First-principles data

| Formula | Symmetry | Case | Method | Remark | Formation energy E$_f$ [eV] |
|---|---|---|---|---|---|
| Bi$_4$Sb$_2$SeTe$_8$ | P3m1 | neutral point defect $\mathrm{V_{Te}}$ (site 2 of 8), 45-atom supercell, referenced to the pure elements | HSE06+D3(BJ) | doubtful: it includes the strain energy of another functional's geometry | 2.2 |
| ScCoP | Pnma | neutral H interstitial, 24-atom cell, from the pure elements | GGA-PBEsol | - | 0.0 |
| LiLa$_2$ReO$_6$ | P2$_1$/c | neutral point defect $\mathrm{V_{O}}$ (site 2 of 3), 40-atom supercell, referenced to the pure elements | GGA-PBEsol | - | 5.2 |
| Hg5O4Br2 | Ibam | neutral Hg vacancy (site 2 of 3), 44-atom cell, from the pure elements | GGA-PBEsol | - | 3.2 |
| CaZnSbH | P3m1 | neutral point defect $\mathrm{Zn_{Ca}}$, 36-atom supercell, referenced to the pure elements | r²SCAN | - | 3.7 |
| MgLa$_5$Sc$_2$ | I4mm | neutral point defect $\mathrm{Mg_{i}}$, 32-atom supercell, referenced to the pure elements | r²SCAN | - | 1.3 |
| Hf2GeAs3 | P-4m2 | neutral Hf vacancy, 24-atom cell, from the pure elements | r²SCAN | - | 4.7 |
| Sc$_6$PtSn$_2$ | P31m | neutral point defect $\mathrm{V_{Sc}}$ (14-fold site), 27-atom supercell, referenced to the pure elements | r2SCAN+SOC | doubtful: it includes the strain energy of another functional's geometry | 2.2 |
| Ag2PbSnCl6 | R3 | neutral Ag vacancy (site 1 of 2), 30-atom cell, from the pure elements | r²SCAN | - | 0.8 |
| ZrNi4Ag | F-43m | neutral Ag-on-Ni antisite, 24-atom cell, from the pure elements | PET-OMat-S (machine-learned potential) | - | 1.1 |
| TiNbRu$_2$ | P4/mmm | neutral point defect $\mathrm{Ti_{Nb}}$, 32-atom supercell, referenced to the pure elements | MS-B86bl | doubtful: it includes the strain energy of another functional's geometry | -1.2 |
| LaFeAl$_{11}$ | P$\bar{1}$ | neutral point defect $\mathrm{V_{Al}}$ (next to 8 Al and 2 Fe), 26-atom supercell, referenced to the pure elements | GGA-PBEsol | - | 0.7 |
| Sc$_6$SnSe$_5$ | C2/m | neutral point defect $\mathrm{V_{Se}}$ (site 3 of 3), 36-atom supercell, referenced to the pure elements | HSE | doubtful: it includes the strain energy of another functional's geometry | 3.9 |
| Ag$_9$ZnIn$_2$ | P4/mmm | neutral point defect $\mathrm{V_{In}}$, 24-atom supercell, referenced to the pure elements | BLYP | doubtful: it includes the strain energy of another functional's geometry | -0.2 |
| Hf2ZrNbN4 | Pmm2 | neutral Nb-on-Hf antisite (site 2 of 2), 32-atom cell, from the pure elements | r²SCAN | doubtful | 1.4 |
| Al$_5$NP$_4$ | I$\bar{4}$ | neutral point defect $\mathrm{N_{P}}$, 30-atom supercell, referenced to the pure elements | HSE | - | 0.0 |